Calculations on the (In_Hf + S_O) complex in monoclinic HfO₂ (charge 0, spin 1/2, on the O site with 3 Hf at a mean 2.08 Å, about C1 symmetry, nucleus: Hf with 6 O at 2.04 to 2.22 Å and 1 S at 2.84 Å, 2.84 Å from the atom with the most spin) with PBEsol on HSE06 geometries (remark: this charge is never the stable one) yield an integrated spin magnetization in the atom's Voronoi volume of 0.032 electrons.